{"compound": "a-InGaZnO (In:Ga:Zn = 3:1:1)", "system": "14 Zn atoms, quenched, defect-free, sample ID 1", "method": "r²SCAN", "remark": "such values missed their lab check; a learned potential made the glass", "mean size of the quadrupole coupling C_Q of ⁶⁷Zn (over all) [MHz]": 22.6, "mean size of the quadrupole coupling C_Q of ⁶⁷Zn (over the 10 bonded to 4 O) [MHz]": 20.4, "mean size of the quadrupole coupling C_Q of ⁶⁷Zn (over the 3 bonded to 5 O) [MHz]": 22.3}
{"compound": "a-InGaZnO (In:Ga:Zn = 5:1:3)", "system": "free of defects", "method": "r2SCAN with semicore states", "remark": "such values missed their lab check; a learned potential made the glass", "mean size of the quadrupole coupling C_Q of ⁶⁷Zn (highest of 4 quenched samples) [MHz]": 22.6, "scatter (1σ) of the mean size of the quadrupole coupling C_Q of ⁶⁷Zn (over 4 quenched samples) [MHz]": 1.1, "mean size of the quadrupole coupling C_Q of ⁷¹Ga (mean over 4 quenched samples) [MHz]": 16.5, "mean size of the quadrupole coupling C_Q of ⁷¹Ga (lowest of 4 quenched samples) [MHz]": 15.6, "mean size of the quadrupole coupling C_Q of ⁷¹Ga (highest of 4 quenched samples) [MHz]": 18.2, "scatter (1σ) of the mean size of the quadrupole coupling C_Q of ⁷¹Ga (over 4 quenched samples) [MHz]": 1.2}